Calculated properties

Compound	Case	Theory	Remark	Result
antipolar Pbca HfO₂ (001) slab in vacuum (6 cation layers)	indexed on a 10.0 × 5.2 × 5.0 Å cell, at -1.5% biaxial strain, bare	r2SCAN+rVV10	this method missed its lab check	change from the bulk in the spacing between cation layers 1 and 2 (counted from the surface, mean of both faces) -9.6 %; change from the bulk in the spacing between cation layers 2 and 3 (counted from the surface, mean of both faces) 1.9 %; change from the bulk in the spacing between cation layers 3 and 4 (counted from the surface, mean of both faces) 0.1 %
freestanding Hf₀.₅Zr₀.₅O₂ membrane with (001) faces and 4 cation layers, derived from the polar oIII polymorph (Pca2_1)	polar axis c, Hf and Zr in alternate planes, with 2 × (O replaced by 2 F) on each face per 26 Å² cell, faces named by its polarization as cut	r2SCAN+rVV10	not checked against measurements; the film left that phase as it relaxed, and what it became depends on the search	change from the bulk in the spacing between cation layers 1 and 2 (counted from the polarization's positive face) 11.3 %; change from the bulk in the spacing between cation layers 2 and 3 (counted from the polarization's positive face) -7.8 %; change from the bulk in the spacing between cation layers 3 and 4 (counted from the polarization's positive face) 11.3 %
a free-standing (-111) film of 5 cation layers cut from monoclinic (P21/c) ZrO2	with 1 × (O replaced by 2 Cl) on each face per 44 Å² cell	r2SCAN+rVV10	not checked against measurements	change from the bulk in the spacing between cation layers 1 and 2 (counted from the surface, mean of both faces) -0.6 %; change from the bulk in the spacing between cation layers 2 and 3 (counted from the surface, mean of both faces) 0.3 %